{"formula": "RuSc₂P", "sg": "Amm2", "xc": "HSEsol", "density of states within about 0.2 eV of the Fermi energy [states/eV per atom]": 0.440, "average Fermi velocity [10⁵ m/s]": 3.955}
{"formula": "BeLi₂S₂", "sg": "Ibam", "xc": "r2SCAN meta-GGA", "largest normal-mode wavenumber at the simulation cell's Brillouin-zone center [1/cm]": 601.6}
{"formula": "In₂Ga₂P₃Bi", "sg": "R3m", "xc": "r2SCAN meta-GGA", "remark": "metallic, and in good metals electrons carry most of the heat; the lattice part leaves out scattering by electrons, so may be too high", "lowest optical phonon frequency at Γ (imaginary shown as negative) [1/cm]": 34.05, "direction-averaged lattice contribution to the thermal conductivity at room temperature [W/m-K]": 12.78, "κ_lat ⊥ c at room temperature [W/m-K]": 15.68, "mean κ_lat of the monoisotopic crystal at room temperature [W/m-K]": 12.88}
{"formula": "CuAuV₃", "sg": "I4mm", "xc": "GGA-PBEsol", "remark": "without LO-TO splitting", "highest-frequency Γ mode without LO–TO splitting [1/cm]": 315}
{"formula": "scheelite-type LuVO4", "sg": "I41/a", "experimental value": "LuVO4 (I41/amd): band gap 3.8 eV (single crystal)", "xc": "N12-SX", "calculated direct gap Eg,dir [eV]": 4.041}
{"formula": "AlWO₄", "sg": "P2₁/c", "xc": "HSE06 hybrid DFT", "remark": "doubtful: a missing or small moment may come from starting with too little spin, or none", "density of states within about 0.4 eV of the Fermi energy [states/eV per atom]": 0.291}
{"formula": "WMo2", "sg": "Fmmm", "xc": "vdW-DF2", "calculated band gap [eV]": 0.0}
{"formula": "Sn2O3", "sg": "C2/m", "xc": "GW (G₀W₀@HSE06)", "calculated band gap [eV]": 2.8}